First-principles data

When SnSiSSe$_3$ in P2$_1$/m is calculated with rev-vdW-DF2, the hole mass (harmonic mean over directions) is 0.440 m_e.

We ran SCAN on Ba$_2$SrSn$_3$O$_9$ in P4/mmm (remark: doubtful) and found that its hole mass (harmonic mean over directions) is 1.195 m_e.

When C$_{18}$H$_{16}$Cl$_2$N$_4$Pd in P$\bar{1}$ (under an applied pressure of 1.5 GPa) is calculated with rVV10 (remark: doubtful), the hole mass (harmonic mean over directions) is 4.046 m_e.

We ran DFT (PBEsol) on Mg$_2$Ta$_2$O$_7$ in C2/m and found that its hole mass (harmonic mean over directions) is 1.586 m_e, its shear modulus (Hill average) is 29.65 GPa, its Young's modulus (Hill average) is 81.56 GPa, its Poisson's ratio (Hill average) is 0.375 and its longitudinal speed of sound in a polycrystal is 5.050 km/s.